First-principles data

amorphous InGaZnO4 of low density (5.53 g/cm³), O atom (bonded to 1 Ga and 2 Zn; 3.92 Å from the defect) at an O vacancy holding two H (charge 0; as two H on metals; the missing O was bonded to 3 In and 1 Ga; nearest metals Ga at 1.9 Å, In at 2.3 Å, In at 2.4 Å, In at 2.8 Å and In at 3.6 Å) | HSE06 on r²SCAN geometries (remark: such values missed their lab check; a learned potential made the glass; includes a lasting rearrangement of the glass) | electric quadrupole coupling constant C_Q of the O-17 nucleus: 4.63 MHz